* monoclinic CoAgTe4 [P2/m], under 1 GPa: PBEsol (remark: without LO-TO splitting) maximum zone-center phonon frequency (no LO-TO splitting) 246 cm-1
* monoclinic Ba2MgCdZn2Se6 [C2/m], biaxial ε∥ = -1.6%, (010) plane: r²SCAN maximum distance from Zn to its first-shell neighbors 2.518 angstrom, perpendicular strain ε⊥ along the (010) normal 0.990 %